Simulation summary

formula & symmetry & case & functional & remark & result & experiment \\
\hline
B$_{13}$C$_2$ & R$\bar{3}$m & - & RPBE & - & E$_{form}$ -0.1 eV per atom & - \\
MgInP$_2$C$_2$ & Pmm2 & - & DFT-PBE & doubtful: it includes the strain energy of another functional's geometry & E$_{form}$ 0.3 eV per atom & - \\
ordered In$_{0.75}$Ga$_{0.25}$S & I$\bar{4}$2m & - & DFT-PBE & doubtful: the gap is so narrow that the bands may be inverted & electron band mass 0.35 m_0 & - \\
ordered ZnS$_{0.5}$Se$_{0.5}$ & P$\bar{4}$m2 & -1.5% (110) biaxial strain & PBE+D3(BJ) & - & V/N 21 A^3/atom & - \\
VCl3 & - & sheet, +3% biaxial strain in its plane & DFT-PBEsol & - & average distance from each atom to its closest neighbor 2.360 Å; thickness d from the bottommost to the topmost atom 2.685 Å; shortest bond length from Cl to its first coordination sphere 2.360 Å; longest Cl–neighbour distance in the first coordination sphere 2.360 Å & - \\
MgGeO3 & Cm & +0.5% uniaxial strain along [100] & DFT (r2SCAN) & - & a-axis length 12.47 Å; b-axis length 2.967 Å; lattice parameter c 5.994 Å; calculated density 4.476 g/cm³; average distance from each atom to its closest neighbor 1.826 Å; shortest bond length from O to its first coordination sphere 1.718 Å & unstrained MgGeO3 (ilmenite, R-3): density = 4.97 g/cm³ \\
Bi$_4$P$_3$Cl$_3$ & Cm & - & DFT (LDA) & - & mean density of states in a window of roughly ±0.2 eV centred on E$_F$ 0.266 states/eV per atom & - \\
rock-salt aluminum antimonide & - & - & revPBE+D3(BJ) & - & mean density of states in a window of roughly ±0.2 eV centred on E$_F$ 0.523 states/eV per atom; mean Fermi velocity ⟨v$_F$⟩ 9.147 10⁵ m/s & - \\
ZrSnSe$_4$ & - & two-dimensional structure & DFT-PBEsol & - & work function Φ 5.9 eV & - \\
Ni$_3$Pd & Pmmn & spin-restricted & rVV10 & - & mean density of states in a window of roughly ±0.2 eV centred on E$_F$ 3.150 states/eV per atom & - \\
Ga5AlN6 & P31m & +1% uniaxial strain along [11-20] & DFT-PBE & - & electron band mass 0.19 m_0 & - \\
Ga$_2$AlSb$_3$ & I$\bar{4}$m2 & - & DFT (LDA) & - & transverse sound velocity v$_t$ of the polycrystalline aggregate 2.533 km s⁻¹; Debye temperature (elastic) 275.8 K & - \\
Ga2AlAs3 & Imm2 & - & DFT (LDA) & - & V/N 22 A^3/atom & - \\
fluorite-type stannic oxide & - & at the lattice parameters of ZrO$_2$ & vdW-DF-cx & - & bulk elastic modulus 226 GPa & unstrained SnO2 (P42/mnm): bulk modulus = 205 GPa \\
Cs$_4$MnNi$_3$F$_{12}$ & R$\bar{3}$m & - & DFT (r2SCAN) & - & E$_{form}$ -2.7 eV per atom & - \\
Co3PdB2 & Fmm2 & -1.5% uniaxial strain along [001] & DFT-PBEsol & - & a-axis length 4.345 Å; b-axis length 7.228 Å; lattice parameter c 7.002 Å; calculated density 9.209 g/cm³; average distance from each atom to its closest neighbor 2.138 Å; shortest bond length from Co to its first coordination sphere 2.115 Å & - \\